DFT results

Crystal	Symmetry	System	Method	Remark	Result
Cs8Na2Pb2N3S6	P-1	-	r²SCAN	-	ΔHf -1.0 eV atom⁻¹
HfMn4P2	P42/mnm	u: 6.7, j: 0.82, double counting: fixed, bands: r2scan, kelvin: 600	r2SCAN+DMFT at 600 K with U = 6.7 eV, J = 0.82 eV and a fixed double counting	-	relative DMFT spectral weight of the magnetic ions at the poorer gap edge (taken as 0 for no gap or a gap set by a wide band) 0.00 %
Pd2CaSeO6	Cmmm	-	r²SCAN	-	net magnetic moment μ 0.0 μB/atom
MoN2 (molybdenum dinitride)	P6_3/mmc	-	r²SCAN	-	ΔHf -0.4 eV atom⁻¹
(10-10)-oriented AlCuLa surface	P-62m	-	r2SCAN+rVV10	-	workfunction 2.7 eV
La2Zn2BN3	Immm	-	r²SCAN	-	ΔHf -1.1 eV atom⁻¹
baryte (barium sulfate)	-	-	HSE	-	computed minimum direct band gap 8.18 eV; computed band gap with SOC 8.13 eV
La2SiN2S2	P-1	-	r2SCAN+rVV10	-	cell volume per atom 21 Å³ per atom
(10-10)-oriented hexagonal diiron phosphide surface	-	-	r²SCAN	-	surface energy per unit area 1.8 J/m2
CoFe7Ta3Zr	P3m1	-	GGA-PBEsol	-	ΔHf -0.2 eV atom⁻¹
GeTaS4	P3m1	-	r2SCAN+rVV10	-	ΔHf -0.7 eV atom⁻¹
AuCoCuSe3	P2_1/c	-	r2SCAN+rVV10	-	cell volume per atom 18 Å³ per atom
Tm3ScS6	F222	-	HSE	4f levels left out	computed minimum direct band gap 2.53 eV
PbRuLa3	P6_3/mmc	-	r²SCAN	-	ΔHf -0.6 eV atom⁻¹
ScLaSr2O5	C2	-	r²SCAN	-	computed minimum direct band gap 3.94 eV
SnHfN2	R-3m	-	HSE06 with spin-orbit coupling	-	Eg,dir − Eg (HSE06+SOC) 1.02 eV; HSE06 energy gap without minus with spin-orbit interaction 0.03 eV